First-principles data

C<sub>3</sub>Se<sub>8</sub> in P-1, no. 2, at 2 GPa | HSE06+D3(BJ) | calculated band gap E<sub>g</sub> 1.57 eV
tantalum pentoxide (Ta<sub>2</sub>O<sub>5</sub>) in C2/m, no. 12 | TPSSh | calculated band gap E<sub>g</sub> 4.23 eV [observed: Ta2O5 (phase not stated): band gap 3.9 eV]
Zn<sub>6</sub>STe<sub>5</sub> in P3m1, no. 156, +3% biaxial strain in the (10-10) plane | r2SCAN50 | calculated band gap E<sub>g</sub> 3.58 eV
SrPtBr<sub>6</sub> in R-3, no. 148 | r²SCAN | calculated band gap E<sub>g</sub> 1.55 eV
AgHg<sub>5</sub>Cu in I4mm, no. 107 | HSE06 | calculated band gap E<sub>g</sub> 0.00 eV
MgPb<sub>3</sub>Sn<sub>2</sub>Se<sub>6</sub> in P3m1, no. 156, -1% uniaxial strain along [11-20] | HSE06 | calculated band gap E<sub>g</sub> 0.24 eV
Ta<sub>8</sub>Re in I4/mmm, no. 139 | HSE12s | calculated band gap E<sub>g</sub> 0.00 eV
Ti<sub>2</sub>GeN in P6<sub>3</sub>/mmc, no. 194, +6.75% shear strain between [0001] and [1-100] | r²SCAN | calculated band gap E<sub>g</sub> 0.00 eV